Computed values

- monoclinic HfO₂(1̄11) fluorinated to 18.3 F atoms/nm², surface Hf atom (bonded to 4 O and 4 F; 2.4 Å below the adsorbate-free surface's top heavy atom; one of 3 alike) beside intact adsorbed Ta(NMe2)5, surface coverage 0.76 nm⁻²: HSE06 ΔSCF on r²SCAN+rVV10 geometries (remark: its lab check passed, but had no case like this; the surface is metastable, as it has a lower form; a bond of the surface opens; less sure, as electrons probably drifted into a level that the hole pulls down; less sure for a transition metal in a compound) core-level Hf 4f7/2 binding-energy shift (relative to the substrate's own line) 0.80 eV